Calculated properties

clean CoSi2(111) with the surface stacking sequence Si/Co/Si, B atom (in BF2; bonded to 2 F, and to Co of the surface) of reacted BF3 (split into BF2 (on Co) and F (on Si)), adsorbed at a surface density of 0.91 × 10¹⁴ per cm² by r2SCAN ΔSCF on r2SCAN+rVV10 geometries (remark: its lab check passed, but had no case like this; other products may be lower) → core-level B 1s binding energy (from the Fermi level, calibrated to one measured line) 191.36 eV
bare Rh(111), B atom (in B2H5; bonded to 3 H and B, and to 2 Rh of the surface; one of 2 alike) of reacted B2H6 (split into B2H5 (on Rh) and H (on Rh)), coverage 1.01 per nm² by r2SCAN ΔSCF on r2SCAN+rVV10 geometries (remark: its lab check passed, but had no case like this; other products may be lower) → core-level B 1s binding energy (from the Fermi level, calibrated to one measured line) 188.93 eV